According to RPBE, S replacing Sc at the coincidence heterointerface of Al3Sc(111) and the N-terminated (111) face of TiN (areal solute density 1/0.87 nm⁻², commensurate 1:4 surface cells, θ = 0°, ε(TiN) = -3.4%, -3.4%) (remark: the same calculation in r2SCAN missed its lab check; an idealized interface, with no sites tried inside the TiN; the conductor would break within itself first) has a free-surface minus interface segregation energy per solute atom (Rice-Wang, negative = embrittling), with the solute on the Al3Sc fracture surface of -0.98 eV.